Computed values

When the cleavage of the Si–Si bond in the Si cluster model SiH(SiH3)2-SiH3 by aqueous OH⁻ (with 6 extra explicit water molecules and 1 M etchant, via an associative route) is calculated with ωB97M-V/SMD//B3LYP-D4 (remark: this method missed its lab check), the G_rel of the product complex (25 °C, reference: infinitely separated reactants) is -61.2 kJ/mol.
When the band of the bend of OH bonded to three Al (the higher in wavenumber of 2 such; one mode per cell) at the reacting site after the step O-SiMe3* + AlMe3 → O-AlMe2* + SiMe4 (earlier: SiMe3(NMe2) binds at O-H and loses NMe2 as HNMe2) on (0001)-oriented α-Al2O3 with a hydroxylated surface (15.3 bridging OH sites/nm²) (supercell cross-section 1.4 nm²) is calculated with rev-vdW-DF2 (remark: not checked against measurements; the product may have lower forms), the absolute IR intensity A per cell (E-field perpendicular to the surface) is 27 km/mol.
When the reaction Hf(Cp)* + H* → Hf* + CpH* on Hf/N-terminated HfN(100) is calculated with harmonic transition-state theory on rev-vdW-DF2 (remark: this method missed its lab check on barriers; only an estimate, as no saddle converged), the log10 of the reverse reaction rate per site in s⁻¹ at unit coverages and 300 °C is 10.2.
We ran PBEsol on r2SCAN geometries on substitutional Bi on the Ir site in amorphous Ir45Ta55 (mean value over the sites sampled) (remark: not checked against measurements; a learned potential made the glass; only 2 sites gave a value) and found that its substitution energy relative to bulk Bi and bulk Ir is 2.83 eV.
When Ba on Hf's site next to interstitial Li in monoclinic HfO2 (P21/c) (charge 0, spin 1/2, about C1 symmetry, nucleus: Li with 4 O at 1.82 to 1.96 Å and 3 Hf at 2.63 to 2.72 Å, part of the defect, 2.88 Å from the atom with the most spin) is calculated with r2SCAN on HSE06 geometries (remark: this charge is never the stable one), the isotropic HFCC of ⁷Li is -1.70 MHz, the dipolar HFCC A_dip of ⁷Li (A∥ = A_iso + 2A_dip) is 1.56 MHz, the CQ(⁷Li) is -0.26 MHz and the integrated spin magnetization in the atom's Voronoi volume is -0.003 electrons.
When a Ga atom (bonded to 4 O; 3.26 Å from the defect) at interstitial H (charge -1; as a hydroxyl; nearest metals Zn at 2.3 Å, Zn at 2.5 Å, Zn at 2.5 Å, Zn at 2.6 Å and Ga at 2.9 Å) in amorphous oxide with a metal composition of In:Ga:Zn = 1:1:4 is calculated with DFT (r2SCAN) (remark: not checked against measurements; a learned potential made the glass; it may ionize in a larger cell; metals trap two of the electrons, and in HSE06 such forms are almost never as stable as charge +1; includes a lasting rearrangement of the glass; without the cell's charged background, about 0.2 eV higher per unit of positive charge; with the core hole its sign may differ), the initial-state Ga 1s core-level shift (CLS) from the mean Ga binding energy in the defect-free film is 0.24 eV and the change in the atom's initial-state Ga 1s binding energy on introducing the defect is 0.03 eV.
When the band of the Ru-O stretch of O bonded to C and Ru (2 modes per cell) at the reacting site after the step W(CO)6 → W(CO)5* + CO* on clean Ru(0001) surface (supercell cross-section 1.0 nm²) is calculated with rev-vdW-DF2 (remark: not checked against measurements; the product may have lower forms), the absolute IR intensity A per cell (E-field perpendicular to the surface) is 0.3 km/mol.
We ran DFT (r2SCAN) on a C–C defect pair (C_Si–C_Si) in 3C-SiC (F-43m, #216) (3C polytype, charge +2, Cs symmetry, atom: the defect's C with the shorter distance to its nearest C, with 3 C as neighbours) (remark: the structure may be metastable in r2SCAN) and found that its highest local vibrational mode (LVM) frequency with only this atom allowed to move is 895 1/cm, its ν̃_E (intermediate-stiffness axis, all other atoms fixed) is 743 1/cm and its lowest principal Einstein frequency of the atom with the rest of the lattice held fixed is 457 1/cm.